Simulation summary

| crystal | system | method | remark | log10 kf(200 °C) in s⁻¹ | log10 kf(300 °C) in s⁻¹ | log10 kf(400 °C) in s⁻¹ |
|---|---|---|---|---|---|---|
| MoOI2* → MoI2* + O* on Mo(110) | - | harmonic transition-state theory on optB88-vdW//rev-vdW-DF2 | the same calculation in rev-vdW-DF2 missed its lab check on barriers; the saddle has no imaginary mode on a rigid slab | 10.9 | 11.2 | 11.4 |
| dissociation of adsorbed H2 into 2 H adatoms on Ru(10-15) with C2H5 preadsorbed at 5.9 nm⁻² | 1.35 nm² cell | harmonic transition-state theory on RPBE//rev-vdW-DF2 | the layer rearranges into a lower form than its reference; it may split as it lands; the barrier may be too high, as the path starts above the reactants' lowest state; counts from the reactant's rearranged layer; the top may be too high, as its layer is in a higher form than the reactant's; the search may have missed a lower arrangement of the layer | 5.0 | 6.4 | 7.4 |